{"compound": "Pb2Bi2Te5", "space_group": "P-3m1", "system": "point defect Al_Pb, 1 out of 8", "method": "r²SCAN", "calculated ε(lowest unoccupied) − ε(highest occupied) [eV]": 0.000}
{"compound": "NiO8ICl", "space_group": "R3", "system": "two-dimensional structure, 2L", "method": "r²SCAN", "largest local magnetic moment (spin contribution) [μB]": 1.662}
{"compound": "As2Sb2Br5ClI6", "system": "two-dimensional structure", "method": "PBE0@PBE", "remark": "doubtful", "VBM depth below vacuum [eV]": 7.7}
{"compound": "(100) BaZnAsF surface", "space_group": "P4/nmm", "system": "6.3 Å thick film", "method": "HSE06@PBE", "electron affinity [eV]": 2.6}
{"compound": "rutile MnF2", "system": "point defect Fe_Mn, 1 out of 8", "method": "PBEsol+U", "total spin moment ms of the cell [μB]": 1, "largest local magnetic moment (spin contribution) [μB]": 4.682}
{"compound": "(100) In4GaPAs4 surface", "space_group": "I-4m2", "system": "6.3 Å thick film", "method": "AM05", "surface formation energy [J m-2]": 0.6}
{"compound": "(001) rock-salt ScS surface", "space_group": "Fm-3m", "system": "12.9 Å thick film", "method": "GGA-PBEsol", "work function [eV]": 2.9}
{"compound": "Sb2SeTe2", "space_group": "R3m", "system": "point defect Ge_Sb (next to 3 Se and 3 Te), 1 out of 14", "method": "PBE+D3(BJ)", "remark": "doubtful", "substitutional energy [eV]": 0.3}